First-principles data

r²SCAN+rVV10 predicts that ordered Cs₀.₅Rb₀.₅TlCl₄ (space group I-4) has an average volume per atom of 33.5 Å³/atom.
DFT (r2SCAN) gives Ba₂Mn₃Bi₂O₂ (space group I4/mmm) an average volume per atom of 22.8 Å³/atom.
r²SCAN+U+rVV10 predicts that RbMnSeCl₆ (space group P1) has an average volume per atom of 28.6 Å³/atom.
r²SCAN+rVV10 gives Ca₂P (space group I4/mmm) an average volume per atom of 25.4 Å³/atom.
r²SCAN+rVV10 gives ordered Ba₀.₂Ca₀.₈Te (space group C2/m) an average volume per atom of 34.1 Å³/atom.
r²SCAN+rVV10 predicts that C₁₄H₈N₂O₄ (space group Pc) has an average volume per atom of 9.9 Å³/atom.
r²SCAN+rVV10 predicts that LiSrBr3 (space group C2/c) has an average volume per atom of 29.9 Å³/atom.
DFT (r2SCAN) predicts that MgNiGa (space group Imma) has an average volume per atom of 14.4 Å³/atom.
r²SCAN+rVV10 predicts that CuNpI6 (space group C2/m) has an average volume per atom of 38.5 Å³/atom.
r²SCAN+rVV10 predicts that Cm2AsSe (space group R-3m) has an average volume per atom of 25.4 Å³/atom.
r²SCAN+rVV10 gives BaInBi₄ (space group F-43m) an average volume per atom of 34.5 Å³/atom.
DFT (r2SCAN) predicts that Cd₃PtO₂(BO₃)₂ (space group C2/m) has an average volume per atom of 11.6 Å³/atom.